First-principles data

Compound & Symmetry & System & Method & Static permittivity, as AMSET was given it & Polar phonon's effective energy [meV] \\
\hline
Y2Sc2Te3Se2S2 & P2/m & - & phonons at Γ and the response to a field (r²SCAN) & 15.8 & 31 \\
orthorhombic CsSn2GeSb3 & Pnma & temperature: 900, bands: hse06, carriers: electrons, doping: 19 & phonons at Γ and the response to a field (r²SCAN) & 14.8 & 9 \\
tetragonal RbTlIn2Se4 & P4/nbm & temperature: 600, bands: hse06, carriers: electrons, doping: 19 & phonons at Γ and the response to a field (r²SCAN+rVV10) & 19.0 & 10 \\
rhombohedral GaGe2SbTe6 & R3 & temperature: 600, bands: hse06, carriers: holes, doping: 19 & phonons at Γ and the response to a field (r²SCAN+rVV10) & 31.0 & 16 \\